Simulation summary

Task: estimate the rev-vdW-DF2 result for a vacancy of B beside a vacancy of N in free-standing monolayer h-BN (remark: such values missed their lab check).
Answer: E(+1/0) - E_VBM -1.21 eV, CTL (+1/0) w.r.t. vacuum -7.18 eV, acceptor ionization energy (0/-1) 2.18 eV and CTL (0/-1) w.r.t. vacuum -3.79 eV

Q: What does HSE06 give for C on Si's site next to O on N's site in beta-Si3N4 (P63/m) (charge 0, spin 1/2, on the N site with 3 Si at a mean 1.73 Å, about Cs symmetry, nucleus: Si with 4 N at 1.73 to 1.74 Å, 4.68 Å from the atom with the most spin, mean of 2 alike) (remark: the isotropic part lacks core polarization)?
A: The ²⁹Si principal hyperfine coupling constant (smallest in magnitude) is -3.98 MHz, the median-magnitude eigenvalue of A(²⁹Si) is -4.31 MHz and the ²⁹Si A-tensor eigenvalue of greatest magnitude is -4.35 MHz.

Q: What does HISS give for a single H2O inserted into amorphous In-Ga-Zn oxide (4:2:3 cation ratio) as an intact molecule or an OH pair (at a site beside a void where it rests at charge 0 as two hydroxyls, with O bonded to Zn at 2.12 Å, In at 2.18 Å, In at 2.21 Å, and O bonded to In at 2.19 Å, In at 2.25 Å, In at 2.43 Å, Fermi level at the conduction band minimum, against water vapour) (remark: a learned potential made the glass; not checked against measurements, and a related check on crystals missed; without dispersion; one site in one model)?
A: The formation energy of the defect in the 0 charge state is -0.94 eV.

Q: What does r²SCAN give for boron in an interstitial position (B_i) in alpha-germanium (remark: the spin is unsure; a lower state may be missing; the guest may have taken a host atom's site)?
A: The N_unpaired (q = +1) is 0.0.